First-principles data

According to DFT-r2SCAN, neutral carbon at an interstitial site (Cᵢ) in HfZrCoSi₂ in C2/m, monoclinic (calculated in a cell of 30 atoms) has a density of states N(E) averaged over approximately E_F ± 0.4 eV of 0.511 states/eV per atom. At the DFT-HSE06 level, a neutral vacancy on the tellurium sublattice (V(Te)) (site 2 of 4) in rhombohedral Ge₄Sb₂Te₇ (52-atom cell, μ_i = μ_i(pure element)) (remark: doubtful: it includes the strain energy of another functional's geometry) shows a formation energy E_f of 1.54 eV. At the DD-RSH-CAM level, HP-clinoenstatite MgSiO₃ shows a theoretical largest E_g near the Fermi energy of 9.105 eV and a theoretical HOMO-LUMO gap of 9.105 eV. In the lab, MgSiO3 (enstatite, Pbca) shows a band gap of 8.8 eV (300 K, normal-incidence specular reflectance). At the mBEEF level, Hf₅Si₃ in P6₃/mcm, hexagonal shows a density of states N(E) averaged over approximately E_F ± 0.4 eV of 0.454 states/eV per atom. According to DFT (LDA), a neutral niobium-on-germanium antisite (Nb(Ge)) (next to 3 Nb and 6 Pd) in NbPdGe in P6̄2m, hexagonal (27-atom cell, μ_i = μ_i(pure element)) (remark: doubtful: it includes the strain energy of another functional's geometry) has a formation energy E_f of 2.24 eV. According to DFT-r2SCAN, La2Y4Sn3N2 in I-4m2 has a V/N of 26.7 Å³ per atom. According to DFT-r2SCAN, the (010) surface of Rb2CuTaSe4 in Fddd (13.8 Å film) has a theoretical E_gap of 1.71 eV. According to r2SCAN+D3(BJ), LuCl2Br in C2/m has a V/N of 29.9 Å³ per atom. According to DFT-r2SCAN, a neutral vacancy on the mercury sublattice (V(Hg)) (site 3 of 3) in ordered Hg₀.₃₇₅Zn₀.₆₂₅S₀.₈₇₅Se₀.₁₂₅ in P3m1, trigonal (calculated in a cell of 48 atoms) (remark: doubtful: the moment doesn't fit the electron count, so bands are partly filled on this k-mesh) has a M_tot per cell of 0.618 μ_B and a highest spin moment of any atom of 0.101 μ_B. At the DFT-PBEsol level, V4Pt in R-3m shows a theoretical E_gap of 0.00 eV. According to DFT-HSE06, arsenic on the germanium site (As(Ge)) (site 2 of 3) in Y₂CuNi₃Ge₄ in P4̄m2, tetragonal (1 in every 12 substituted) has a substitution energy of -0.13 eV. At the LC-ωPBE level, a neutral vacancy on the oxygen sublattice (V(O)) in Ba₃NiN₂O in P4/mmm, tetragonal (calculated in a cell of 28 atoms) (remark: doubtful) shows a theoretical largest E_g near the Fermi energy of 3.789 eV.